Task: estimate the r2SCAN result for F7 Ni1 Tl4 (space group F-43m, cubic).
Answer: largest spin moment on one atom 1.460 μB

Task: estimate the r2SCAN result for PbTe3S (space group Cm) (remark: doubtful).
Answer: density of states within about 0.2 eV of the Fermi level 0.193 states/eV per atom